We ran HSE06+D3(BJ) on 1T-SiTe<sub>2</sub> (space group P-3m1) (-2% uniaxial deformation along [11-20]) and found that its theoretical band gap is 0.00 eV.
When AgGaBr<sub>2</sub>I<sub>2</sub> (space group P1) is calculated with GW (G0W0 from r2SCAN), the theoretical band gap is 4.58 eV.
When TiHf2NbC2 (space group Pm) is calculated with HSE06, the theoretical band gap is 0.00 eV.
We ran mBEEF on RbScCdF<sub>6</sub> (space group P312) and found that its theoretical band gap is 5.86 eV.